WCl5 adsorbed on Si-terminated tetragonal WSi2(112) precovered with 14.5 Si per nm², 1.24 nm² cell
functional: rev-vdW-DF2
remark: the search may have missed a lower arrangement of the layer
nearest-neighbour W_ads–Si_surf distance: 2.50 Å
nearest-neighbour Cl_ads–Si_surf distance: 2.23 Å
length of the longest W-Cl bond within the adsorbed species: 2.66 Å